First-principles data

gas-phase conversion of WCl$_{5}$ to W(PH$_{2}$)Cl$_{4}$ via protonolysis by PH$_{3}$ with release of HCl by ωB97X-D3(BJ) → W-P bond length in the first product (bond formed by the reaction) 2.33 angstrom, BO_Mayer(W–P) of the new bond in product 1 1.36, W Hirshfeld charge (first product) 0.43 e, r(H–Cl) for the bond formed in the second product 1.28 angstrom, second-product Mayer bond order for the newly created H–Cl bond 0.99